Compound	Space group	Case	Theory	Remark	m$_e$* [m_0]
YScCu$_2$O$_2$Se$_2$	P4mm, no. 99	-	r2SCAN	-	2.00
Mg$_2$Cd$_2$ZnS$_5$	Imm2, no. 44	-	PBEsol	-	0.19
CdZn$_2$STe$_2$	I-4m2, no. 119	-	r2SCAN	-	0.12
La$_3$AlGa$_4$SnO$_{14}$	P3, no. 143	-	r2SCAN	-	0.43
KPtO$_6$I	P312, no. 149	-	r2SCAN	doubtful	2.61
Ba$_3$SrCu$_2$As$_2$O$_2$	Pm, no. 6	-	PBEsol	doubtful	0.89
O3-NiO$_2$	-	free-standing 2D crystal, 2 layers	TASK	-	1.00
Hf$_2$Zr$_2$SnS$_{10}$	C2/m, no. 12	-	HSE06+D3(BJ)	-	0.61
Sr$_2$TaNbN$_2$O$_4$	I4, no. 79	-	PBEsol	-	0.53
Ge$_3$As$_2$P	C2/m, no. 12	-	TASK	doubtful	0.41
SrYLuF$_8$	C2, no. 5	-	PBEsol	-	0.68
CdZn$_2$O$_3$	Cmc2$_1$, no. 36	-	r2SCAN	-	0.14